First-principles data

overall ALD reaction Mo(CH2CHCHCH2)3(g) + 3 CH3OH(g) → Mo(s) + 6 C2H4(g) + 3 HCHO(g); r2SCAN+rVV10//rev-vdW-DF2 (remark: this method missed its lab check, putting depositions too far uphill); electronic reaction energy: 4.22 eV; reaction free energy with each gas at 1 bar (200 °C): -0.37 eV; reaction free energy with each gas at 1 bar (300 °C): -1.21 eV; reaction free energy with each gas at 1 bar (400 °C): -2.03 eV
reaction 1/2 [RuF5]2(g) + 5/2 N2H4(g) → Ru(s) + 5/2 NHNH(g) + 5 HF(g); RPBE//rev-vdW-DF2 (remark: this method missed its lab check, putting depositions too far uphill); electronic reaction energy: -0.44 eV; reaction free energy with each gas at 1 bar (200 °C): -3.92 eV; reaction free energy with each gas at 1 bar (300 °C): -4.55 eV; reaction free energy with each gas at 1 bar (400 °C): -5.19 eV
reaction Rh(acac)(CO)2(g) + 3/2 CH3OH(g) → Rh(s) + 3/2 HCHO(g) + 3/2 C2H2(g) + 4 CO(g) + 7/2 H2(g), acac: acetylacetonate; RPBE//rev-vdW-DF2 (remark: this method missed its lab check, putting depositions too far uphill); electronic reaction energy: 8.90 eV; reaction free energy with each gas at 1 bar (200 °C): 2.31 eV; reaction free energy with each gas at 1 bar (300 °C): 1.20 eV; reaction free energy with each gas at 1 bar (400 °C): 0.07 eV
reaction Ir(C2H4)2Cp(g) + 1/2 H2(g) → Ir(s) + CpH(g) + 2 C2H4(g); r2SCAN+rVV10//rev-vdW-DF2 (remark: this method missed its lab check, putting depositions too far uphill); electronic reaction energy: 0.06 eV; reaction free energy with each gas at 1 bar (200 °C): -1.20 eV; reaction free energy with each gas at 1 bar (300 °C): -1.46 eV; reaction free energy with each gas at 1 bar (400 °C): -1.71 eV
the reaction MoF6(g) + 7/2 SiH3Cl(g) → MoSi2(s) + 3/2 SiF4(g) + 7/2 H2(g) + 7/2 HCl(g); RPBE//rev-vdW-DF2 (remark: this method missed its lab check, putting depositions too far uphill); electronic reaction energy: -4.82 eV; reaction free energy with each gas at 1 bar (200 °C): -6.92 eV; reaction free energy with each gas at 1 bar (300 °C): -7.32 eV; reaction free energy with each gas at 1 bar (400 °C): -7.74 eV
reaction CoCp2(g) + AlI3(g) + 5 H2(g) → CoAl(s) + 2 CH3CHCH2(g) + 2 C2H4(g) + 3/2 I2(g); rev-vdW-DF2 (remark: this method missed its lab check, putting depositions too far uphill); electronic reaction energy: -0.49 eV; reaction free energy with each gas at 1 bar (200 °C): 0.69 eV; reaction free energy with each gas at 1 bar (300 °C): 0.77 eV; reaction free energy with each gas at 1 bar (400 °C): 0.87 eV